Calculated properties

Sr2LaGaS5 (space group I4/mcm) was studied in DFT-r2SCAN, where its cell volume per atom equals 23 A^3/atom.

Within r2SCAN+rVV10, Ba2Sr2BiSbTe (space group P212121) is found to have a shear modulus of 19 GPa and an E-modulus of 47 GPa.

Within r2SCAN+rVV10, RuIr2O7 (space group P42/mnm) (remark: the magnetic order is undecided) is found to have a maximum local moment m_max of 0.13 μ_B, a μ_0M_s of 0.07 T, an unsigned degree of spin polarisation at EF of 14 % and an energy change from FM to the most stable non-FM ordering of 1 meV per magnetic atom.

Ti3V10O16 (space group Pm-3n) was studied in r2SCAN+U, where its net magnetization μ₀M with unconstrained spin directions equals 0.00 T.

PtSnS2 (space group P1) was studied in r2SCAN+rVV10, where its cell volume per atom equals 20 A^3/atom.

KCo3Os4O12 (space group Im-3) was studied in DFT-r2SCAN, where its shear modulus equals 81 GPa and its E-modulus equals 217 GPa.

NiZrSnO6 (space group P212121) was studied in r2SCAN+U+rVV10, where its cell volume per atom equals 11 A^3/atom.

Mn5S8 (space group C2/m) was studied in r2SCAN+rVV10, where its ΔEf equals -0.9 eV per atom.

Within AFQMC on cohesion (against r2SCAN), Au3BO4 (space group C2) is found to have a cohesive energy correction ΔE_coh from AFQMC of -0.14 eV per atom.

Within DFT-r2SCAN, Mn2Pd3S6 (space group Im-3m) is found to have a total magnetic moment per atom of 0.7 μB/atom.

ScRh3Al (space group C2/m) was studied in DFT-r2SCAN, where its mass density equals 8.69 g/cc, its E_compound − E_competing phases equals 31 meV atom⁻¹, its cohesive energy (E_coh) equals 5.71 eV per atom and its density of states at the Fermi level equals 0.54 per eV per atom.

Within r2SCAN+rVV10, TeO (space group P42/mnm) is found to have a total magnetic moment per atom of 0.0 μB/atom.

Within r2SCAN+rVV10, GeB2Se5 (space group C2/c) is found to have a cell volume per atom of 25 A^3/atom.

Within DFT-r2SCAN, the (111) surface of inverse Heusler Fe2CoGe is found to have a specific surface energy of 2.0 J/m^2.

Within r2SCAN+U, MnHf(BO3)2 (space group R-3) is found to have a cell volume per atom of 10 A^3/atom.

Within DFT-r2SCAN, CrRu4Ga2Al (space group I4/mmm) is found to have a ΔEf of -0.4 eV per atom.